Calculated properties

crystal  space group  case  theory  remark  result  expt.
GdCuGe  P6₃/mmc  -  PBEsol  -  DOS near E_F (about ±0.2 eV) 0.284 states/eV per atom; spin polarisation in the vicinity of the Fermi level 54.01 %; Hill shear modulus 59.38 GPa; Young's modulus (Voigt–Reuss–Hill average) 147.1 GPa; elastic stiffness constant C11 207.4 GPa; elastic stiffness constant C12 61.06 GPa  -
copper tungstate (CuWO₄)  P2₁/c  (0 0 1) surface plane, t_film = 7.9 Å  HSE06  not the ground state  average distance from each atom to its closest neighbor 1.824 Å; extent of the slab's atomic coordinates along the surface normal 7.064 Å; separation of the closest pair of atoms 1.749 Å  -
Zr₅TaSb₂  C2/c  neutral antisite Ta on the Zr sublattice (Ta(Zr)) (6-fold site), supercell of 32 atoms  PBEsol  -  DOS near E_F (about ±0.4 eV) 0.820 states/eV per atom  -
Sr2Pd5Au5  Pmmm  In substituting for Au (12-fold site), 1 in 10  r²SCAN  -  substitution energy -0.48 eV  -
α2-trititanium aluminide (101̄0)  -  t_film = 14.8 Å  LAK  -  theoretical E_gap 0.00 eV  bulk Ti3Al (P63/mmc): band gap = 0 eV (metallic, no gap)
Pd2Si  P31m  Mn substituting for Pd (11-fold site), 1 in 18  r²SCAN  -  lattice parameter along the a axis 6.480 Å; lattice constant c 3.500 Å; average of the 11 shortest interatomic distances from the doping site 2.784 Å; relative change in volume per atom 0.373 %  -
Hf₂TiSi₂  C2/m  -  M11-L  -  DOS near E_F (about ±0.4 eV) 0.593 states/eV per atom  -
rutile VO2  P42/mnm  -  PBEsol+DMFT  -  largest long-lived d-shell local moment in the paramagnetic state 0.607 Bohr magnetons; largest instantaneous d-shell magnetic moment 1.571 Bohr magnetons  -
FeCo₃Pd₂  P3m1  -  EAM (force field)  -  K_0 167 GPa  -
Sc₄Ru₂ZnGa  R3̄m  -  PBEsol  without LO-TO splitting  top zone-centre optical mode 254 cm-1  -
InAlPAs  Cm  neutral In-on-Al antisite (next to 1 As and 3 P), 36-atom cell  HSE06@PBE  -  theoretical widest gap in the density of states around E_F 1.824 eV; theoretical electronic gap between occupied and empty levels 1.824 eV  -
Mg2HgZn2Te5  Imm2  neutral Te vacancy (next to 2 Hg and 2 Zn), 30-atom cell  HSE06  -  mean outward relaxation of the nearest neighbours around the defect -0.255 Å; largest host-atom relaxation distance 2.610 Å  -
NaLiB₂C₂  Pmm2  -  r²SCAN  -  elastic Debye temperature θ_D 1088 K  -
Ti₅VN₃  Cmmm  vanadium-site Cr (Cr(V)), substituted fraction x = 1/4  r²SCAN  -  spin polarisation in the vicinity of the Fermi level 3.84 %  -
Pt4SSe6Te  P1  N substituting for S, 1 in 4  HSE06  doubtful: it includes the strain energy of another functional's geometry  substitution energy 4.10 eV  -
MgHgZn2S4  R3m  (11-20) surface, 9.8 Å film  r²SCAN  -  IP 5.96 eV  -
Ti₂Sn (0 0 1)  Cmcm  t_film = 4.4 Å  BEEF-vdW  -  WF 4.25 eV  -
barium metaniobate (BaNb₂O₆)  Pbam  Nb-site Ru (Ru(Nb)), substituted fraction x = 1/8  r2SCAN+D3(BJ)-ATM  -  substitution energy 7.05 eV  -
Y3AlSe2  -  (001) film, about 13 Å thick (on the ordered crystal's own axes), with Sc for the outermost Y  HSE12s  -  DOS near E_F (about ±0.2 eV) 0.161 states/eV per atom  -
NbMoSiGe3  Amm2  -  WC  -  DOS near E_F (about ±0.4 eV) 0.322 states/eV per atom  -
Pd₄CuIn₃  P4/mmm  Pd-site Cd (Cd(Pd)) (8-fold site), substituted fraction x = 1/16  LDA  doubtful: it includes the strain energy of another functional's geometry  substitution energy 1.60 eV  -
Ca₃Mg₇Zn₂  C2/m  neutral Mg vacancy defect (v(Mg)) (6-fold site), supercell size: 36 atoms, reference: pure elements  PBEsol  -  E_f 1.05 eV  -
Ca₂RuH₆  Fm3̄m  Ca-site La (La(Ca)), substituted fraction x = 1/8  HSE06  -  theoretical widest gap in the density of states around E_F 3.623 eV; theoretical electronic gap between occupied and empty levels 0.000 eV  -
In₂Ga₂Se₅Te  Cm  two-dimensional crystal, thickness 1 layer  BEEF-vdW  doubtful: it includes the strain energy of another functional's geometry  heat of formation -0.40 eV atom⁻¹  -
La₂ZnPtO₆  C2/m  Zn-site Li (Li(Zn)), substituted fraction x = 1/4  WC  doubtful: it includes the strain energy of another functional's geometry  substitution energy -0.37 eV  -
RbGaF₃  P1̄  -  r²SCAN  doubtful  CBM effective mass 1.07 m_0  -
Y₃ZnGa₃Ge₂ (101̄0)  P6̄2m  t_film = 18.3 Å  HSE06  -  theoretical E_gap 0.00 eV  -
BiSb3Te6  -  (010) film, about 8 Å thick (on the ordered crystal's own axes)  HSE06  doubtful  theoretical lowest direct bandgap 1.154 eV  -
ScPt5Pd2  C2/m  Au substituting for Pt (next to 8 Pt and 4 Sc), 1 in 20  PBEsol  -  substitution energy 0.59 eV  -
Cs₂RbIn₉  I4̄m2  -  r²SCAN  -  ΔE_mix vs. I4̄m2 CsIn₃ and I4̄m2 RbIn₃ -2.317 meV/atom  -
Zr3Ta4C7  P1  neutral C interstitial, 42-atom cell, from the pure elements  LDA  doubtful: it includes the strain energy of another functional's geometry  E_f 3.29 eV  -
Fe3Ni  R-3m  neutral Ni vacancy, 32-atom cell  rVV10  -  DOS near E_F (about ±0.4 eV) 1.042 states/eV per atom; spin polarisation in the vicinity of the Fermi level -32.39 %; total magnetic moment per cell 64.76 Bohr magnetons; highest spin moment of any atom 2.527 Bohr magnetons  -